Calculated properties

| Formula | Case | Functional | Remark | Ge 2p core-level shift relative to the mean binding energy inside defect-free Ge [eV] | Initial-state (IS) core-level shift ΔEIS of Ge 2p, with the mean binding energy inside the defect-free germanium taken as zero [eV] | Final-state relaxation part of the Ge 2p chemical shift vs. the average line inside defect-free germanium [eV] |
|---|---|---|---|---|---|---|
| GeO2 on Ge(001) | Ge atom (bonded to 3 O at 1.86 to 1.92 Å; 0.0 Å from the defect's centre; 3.4 Å into the amorphous GeO2 from the interface) at a Ge dangling bond (backed by three O) (charge -1; 3.4 Å into the amorphous GeO2 from the interface) in a stack | PBEsol ΔSCF on HSE06 geometries | atoms' shifts narrowly missed their lab check; one small model of the interface; includes this model's interface dipole | -0.44 | -2.11 | 1.67 |